At the PBEsol ΔSCF on r²SCAN+rVV10 geometries level, a Zr atom (in C2H7NOZr; bonded to O and N, and to 3 O of the surface) of the adsorbed product of the step (O)2Zr(NMe2)2* + H2O → (O)2Zr(NMe2)(OH)* + HNMe2 (earlier: Zr(NMe2)4 binds at O-H and loses NMe2 as HNMe2, then the grafted group loses NMe2 as HNMe2 to another O-H) on hydroxylated monoclinic ZrO2(-111), with 4.5 bridging OH per nm² (coverage 0.75 per nm²) (remark: its lab check passed, but had no case like this; its calibration, in a metal, may not carry over; the product may have lower forms; less sure for a transition metal in a compound) shows a core-level Zr 3d5/2 binding energy (from the vacuum level of the adsorbate-free surface, calibrated to one measured line) of 185.47 eV.
At the PBEsol ΔSCF on r²SCAN+rVV10 geometries level, a Zr atom (in C11H24N3Zr; bonded to 3 N and 5 C, and to O of the surface) of reacted ZrCp(NMe2)3 (turned into C11H24N3Zr (with H from the slab, on O)) on am-SiO2 with a surface OH concentration of 4.1 per nm² (surface coverage 0.69 nm⁻²) (remark: its lab check passed, but had no case like this; one small patch, and a learned potential made the glass; the surface is metastable, as it has a lower form; its calibration, in a metal, may not carry over; other products may be lower; less sure for a transition metal in a compound) shows a core-level Zr 3d5/2 binding energy (from the vacuum level of the adsorbate-free surface, calibrated to one measured line) of 185.63 eV.